DFT results

Sn<sub>4</sub>Pd<sub>3</sub>La<sub>2</sub>Ge (space group P-4m2, tetragonal); r2SCAN; V<sub>zz</sub>(La) -4.44 ×10²¹ V/m²; lanthanum electric field gradient (EFG) asymmetry parameter 0.47; magnitude of the La quadrupole coupling constant 22.1 MHz; maximum lanthanum nuclear quadrupole resonance (NQR) frequency 4.63 MHz; V<sub>zz</sub>(Ge) -11.4 ×10²¹ V/m²; germanium electric field gradient (EFG) asymmetry parameter 0.00
ScTe<sub>5</sub> (space group Cm, monoclinic); r2SCAN+rVV10; V<sub>zz</sub>(Sc) 1.03 ×10²¹ V/m²; scandium electric field gradient (EFG) asymmetry parameter 0.97; magnitude of the Sc quadrupole coupling constant 5.48 MHz; maximum scandium nuclear quadrupole resonance (NQR) frequency 1.06 MHz
BiAg<sub>5</sub>Ca<sub>6</sub> (space group Immm, orthorhombic); r2SCAN; V<sub>zz</sub>(Bi) -6.01 ×10²¹ V/m²; bismuth electric field gradient (EFG) asymmetry parameter 0.52; magnitude of the Bi quadrupole coupling constant 61.3 MHz; maximum bismuth nuclear quadrupole resonance (NQR) frequency 9.99 MHz
Nb<sub>3</sub>InS<sub>6</sub> (space group P6<sub>3</sub>/mcm, hexagonal); r2SCAN; V<sub>zz</sub>(In) -4.76 ×10²¹ V/m²; indium electric field gradient (EFG) asymmetry parameter 0.00; magnitude of the In quadrupole coupling constant 88.9 MHz; maximum indium nuclear quadrupole resonance (NQR) frequency 14.8 MHz; V<sub>zz</sub>(S) 4.15 ×10²¹ V/m²; sulfur electric field gradient (EFG) asymmetry parameter 0.38
NiHfY (space group P4/nmm, tetragonal); r2SCAN; V<sub>zz</sub>(Y) -1.90 ×10²¹ V/m²; yttrium electric field gradient (EFG) asymmetry parameter 0.00; V<sub>zz</sub>(Hf) 10.1 ×10²¹ V/m²; hafnium electric field gradient (EFG) asymmetry parameter 0.00; magnitude of the Hf quadrupole coupling constant 820 MHz; maximum hafnium nuclear quadrupole resonance (NQR) frequency 176 MHz
PuPbLiO<sub>5</sub> (space group C2/c, monoclinic); r2SCAN+U; V<sub>zz</sub>(Li) -0.089 ×10²¹ V/m²; lithium electric field gradient (EFG) asymmetry parameter 0.65; magnitude of the Li quadrupole coupling constant 0.086 MHz; maximum lithium nuclear quadrupole resonance (NQR) frequency 0.046 MHz; V<sub>zz</sub>(Pb) 31.5 ×10²¹ V/m²; lead electric field gradient (EFG) asymmetry parameter 0.66
GaIn<sub>4</sub>La<sub>5</sub> (space group P4/mmm, tetragonal); r2SCAN; V<sub>zz</sub>(Ga) 0.36 ×10²¹ V/m²; gallium electric field gradient (EFG) asymmetry parameter 0.00; magnitude of the Ga quadrupole coupling constant 1.48 MHz; maximum gallium nuclear quadrupole resonance (NQR) frequency 0.740 MHz
Fr2RbF3 (space group Immm); r2SCAN; V<sub>zz</sub>(Fr) 6.84 ×10²¹ V/m²; francium electric field gradient (EFG) asymmetry parameter 0.25; V<sub>zz</sub>(Rb) -3.60 ×10²¹ V/m²; rubidium electric field gradient (EFG) asymmetry parameter 0.71; magnitude of the Rb quadrupole coupling constant 11.6 MHz; maximum rubidium nuclear quadrupole resonance (NQR) frequency 6.27 MHz
WRu5Si4 (space group P4/mmm); r2SCAN; V<sub>zz</sub>(W) 10.1 ×10²¹ V/m²; tungsten electric field gradient (EFG) asymmetry parameter 0.00
Ga<sub>5</sub>Ru<sub>6</sub>Cr (space group Cmmm, orthorhombic); r2SCAN; V<sub>zz</sub>(Cr) 0.47 ×10²¹ V/m²; chromium electric field gradient (EFG) asymmetry parameter 0.73; magnitude of the Cr quadrupole coupling constant 1.69 MHz; maximum chromium nuclear quadrupole resonance (NQR) frequency 0.915 MHz
AlGaZn<sub>3</sub>Se<sub>6</sub> (space group R3, rhombohedral); r2SCAN; V<sub>zz</sub>(Zn) -3.94 ×10²¹ V/m²; zinc electric field gradient (EFG) asymmetry parameter 0.43; magnitude of the Zn quadrupole coupling constant 11.6 MHz; maximum zinc nuclear quadrupole resonance (NQR) frequency 3.37 MHz; V<sub>zz</sub>(Ga) 1.44 ×10²¹ V/m²; gallium electric field gradient (EFG) asymmetry parameter 0.00
BaSi2O2N2 (space group Pbcn); r2SCAN; V<sub>zz</sub>(Ba) 11.0 ×10²¹ V/m²; barium electric field gradient (EFG) asymmetry parameter 0.64; magnitude of the Ba quadrupole coupling constant 63.0 MHz; maximum barium nuclear quadrupole resonance (NQR) frequency 33.6 MHz; V<sub>zz</sub>(Si) -2.00 ×10²¹ V/m²; silicon electric field gradient (EFG) asymmetry parameter 0.46
Pu<sub>3</sub>ScK<sub>4</sub>S<sub>8</sub> (space group R-3m, rhombohedral); r2SCAN+rVV10; V<sub>zz</sub>(Sc) 0.39 ×10²¹ V/m²; scandium electric field gradient (EFG) asymmetry parameter 0.00; magnitude of the Sc quadrupole coupling constant 2.06 MHz; maximum scandium nuclear quadrupole resonance (NQR) frequency 0.441 MHz
C<sub>7</sub>H<sub>14</sub>MnO<sub>12</sub> (space group P-1, triclinic); r2SCAN+U+rVV10; V<sub>zz</sub>(Mn) -0.98 ×10²¹ V/m²; manganese electric field gradient (EFG) asymmetry parameter 0.53; magnitude of the Mn quadrupole coupling constant 7.82 MHz; maximum manganese nuclear quadrupole resonance (NQR) frequency 2.23 MHz
CaVTeO6 (space group P-31c); r2SCAN; V<sub>zz</sub>(Ca) -1.12 ×10²¹ V/m²; calcium electric field gradient (EFG) asymmetry parameter 0.94; magnitude of the Ca quadrupole coupling constant 1.10 MHz; maximum calcium nuclear quadrupole resonance (NQR) frequency 0.214 MHz; V<sub>zz</sub>(V) 7.62 ×10²¹ V/m²; vanadium electric field gradient (EFG) asymmetry parameter 0.44
C<sub>16</sub>H<sub>13</sub>IOSe (space group P-1, triclinic); r2SCAN+rVV10; V<sub>zz</sub>(I) 111 ×10²¹ V/m²; iodine electric field gradient (EFG) asymmetry parameter 0.17; magnitude of the I quadrupole coupling constant 1844 MHz; maximum iodine nuclear quadrupole resonance (NQR) frequency 550 MHz
ScMnP (space group P-62m); r2SCAN; V<sub>zz</sub>(Sc) -1.36 ×10²¹ V/m²; scandium electric field gradient (EFG) asymmetry parameter 0.54; magnitude of the Sc quadrupole coupling constant 7.21 MHz; maximum scandium nuclear quadrupole resonance (NQR) frequency 1.50 MHz; V<sub>zz</sub>(Mn) 1.72 ×10²¹ V/m²; manganese electric field gradient (EFG) asymmetry parameter 0.04
HfLi<sub>2</sub>Fr<sub>2</sub>Po<sub>4</sub> (space group C222, orthorhombic); r2SCAN+rVV10; V<sub>zz</sub>(Po) 7.74 ×10²¹ V/m²; polonium electric field gradient (EFG) asymmetry parameter 0.55
Pt<sub>3</sub>YO<sub>6</sub> (space group Cmmm, orthorhombic); r2SCAN; V<sub>zz</sub>(Y) -6.98 ×10²¹ V/m²; yttrium electric field gradient (EFG) asymmetry parameter 0.60
PuLa<sub>2</sub>Rb<sub>3</sub>Se<sub>6</sub> (space group C2/m, monoclinic); r2SCAN+rVV10; V<sub>zz</sub>(La) 4.80 ×10²¹ V/m²; lanthanum electric field gradient (EFG) asymmetry parameter 0.00; magnitude of the La quadrupole coupling constant 23.9 MHz; maximum lanthanum nuclear quadrupole resonance (NQR) frequency 5.12 MHz
Sr<sub>2</sub>ZnO<sub>6</sub>H<sub>6</sub> (space group P2<sub>1</sub>/c, monoclinic); r2SCAN; V<sub>zz</sub>(Sr) -2.74 ×10²¹ V/m²; strontium electric field gradient (EFG) asymmetry parameter 0.77; magnitude of the Sr quadrupole coupling constant 20.2 MHz; maximum strontium nuclear quadrupole resonance (NQR) frequency 3.20 MHz; V<sub>zz</sub>(Zn) 8.25 ×10²¹ V/m²; zinc electric field gradient (EFG) asymmetry parameter 0.36
CuFeO<sub>5</sub>P (space group Pnma, orthorhombic); r2SCAN+U; V<sub>zz</sub>(Cu) -13.8 ×10²¹ V/m²; copper electric field gradient (EFG) asymmetry parameter 0.29; magnitude of the Cu quadrupole coupling constant 73.5 MHz; maximum copper nuclear quadrupole resonance (NQR) frequency 37.2 MHz; V<sub>zz</sub>(Fe) -3.69 ×10²¹ V/m²; iron electric field gradient (EFG) asymmetry parameter 0.72
F9LiRb3Zn2 (space group P-3m1); r2SCAN; V<sub>zz</sub>(Li) -0.03 ×10²¹ V/m²; V<sub>zz</sub>(Zn) 0.71 ×10²¹ V/m²; zinc electric field gradient (EFG) asymmetry parameter 0.00; magnitude of the Zn quadrupole coupling constant 2.09 MHz; maximum zinc nuclear quadrupole resonance (NQR) frequency 0.626 MHz
FeCrO4F (space group C2/c); r2SCAN+U; V<sub>zz</sub>(F) 11.6 ×10²¹ V/m²; fluorine electric field gradient (EFG) asymmetry parameter 0.19
Ba2IrAgN (space group P4/mmm); r2SCAN+rVV10; V<sub>zz</sub>(Ba) -21.8 ×10²¹ V/m²; barium electric field gradient (EFG) asymmetry parameter 0.11; magnitude of the Ba quadrupole coupling constant 125 MHz; maximum barium nuclear quadrupole resonance (NQR) frequency 62.4 MHz; V<sub>zz</sub>(Ag) -3.15 ×10²¹ V/m²; silver electric field gradient (EFG) asymmetry parameter 0.00
CoMg<sub>3</sub>O<sub>4</sub> (space group Cmmm, orthorhombic); r2SCAN+U; V<sub>zz</sub>(Co) 10.3 ×10²¹ V/m²; cobalt electric field gradient (EFG) asymmetry parameter 0.39; magnitude of the Co quadrupole coupling constant 105 MHz; maximum cobalt nuclear quadrupole resonance (NQR) frequency 22.1 MHz
SnLaTlCl<sub>6</sub> (space group P-31c, trigonal); r2SCAN+rVV10; V<sub>zz</sub>(Sn) 1.47 ×10²¹ V/m²; tin electric field gradient (EFG) asymmetry parameter 0.00; V<sub>zz</sub>(Cl) -4.57 ×10²¹ V/m²; chlorine electric field gradient (EFG) asymmetry parameter 0.97; magnitude of the Cl quadrupole coupling constant 9.04 MHz; maximum chlorine nuclear quadrupole resonance (NQR) frequency 5.18 MHz
Pd<sub>5</sub>LaSi<sub>2</sub> (space group Immm, orthorhombic); r2SCAN; V<sub>zz</sub>(La) -5.60 ×10²¹ V/m²; lanthanum electric field gradient (EFG) asymmetry parameter 0.35; magnitude of the La quadrupole coupling constant 27.9 MHz; maximum lanthanum nuclear quadrupole resonance (NQR) frequency 5.91 MHz; V<sub>zz</sub>(Si) 2.98 ×10²¹ V/m²; silicon electric field gradient (EFG) asymmetry parameter 0.25
Fe<sub>2</sub>Nb<sub>2</sub>Y (space group I4/mmm, tetragonal); r2SCAN; V<sub>zz</sub>(Fe) -1.32 ×10²¹ V/m²; iron electric field gradient (EFG) asymmetry parameter 0.00
MnSe (space group P4/nmm, tetragonal); r2SCAN+rVV10; V<sub>zz</sub>(Mn) 3.00 ×10²¹ V/m²; manganese electric field gradient (EFG) asymmetry parameter 0.00; magnitude of the Mn quadrupole coupling constant 24.0 MHz; maximum manganese nuclear quadrupole resonance (NQR) frequency 7.19 MHz; V<sub>zz</sub>(Se) -3.63 ×10²¹ V/m²; selenium electric field gradient (EFG) asymmetry parameter 0.00
Pt<sub>7</sub>ScGe<sub>2</sub> (space group I4/mmm, tetragonal); r2SCAN; V<sub>zz</sub>(Sc) -0.51 ×10²¹ V/m²; scandium electric field gradient (EFG) asymmetry parameter 0.00; magnitude of the Sc quadrupole coupling constant 2.72 MHz; maximum scandium nuclear quadrupole resonance (NQR) frequency 0.583 MHz; V<sub>zz</sub>(Ge) 0.61 ×10²¹ V/m²; germanium electric field gradient (EFG) asymmetry parameter 0.00
GeVO<sub>5</sub>P (space group P-1, triclinic); r2SCAN+U; V<sub>zz</sub>(Ge) -25.6 ×10²¹ V/m²; germanium electric field gradient (EFG) asymmetry parameter 0.15; magnitude of the Ge quadrupole coupling constant 121 MHz; maximum germanium nuclear quadrupole resonance (NQR) frequency 20.2 MHz; V<sub>zz</sub>(V) -5.93 ×10²¹ V/m²; vanadium electric field gradient (EFG) asymmetry parameter 0.25